Calculated properties

Task: estimate the LAK on r2SCAN geometries result for a Ga atom (bonded to 5 O; 3.82 Å from the defect) at an O vacancy (charge +2; the missing O was bonded to 2 In and 1 Zn; nearest metals Zn at 2.1 Å, In at 2.2 Å, In at 2.4 Å, Ga at 3.1 Å and Ga at 3.4 Å) in amorphous InGaZnO4 (a-InGaZnO4) (remark: such values missed their lab check; a learned potential made the glass).
Answer: NQCC C_Q for Ga-71 -25.9 MHz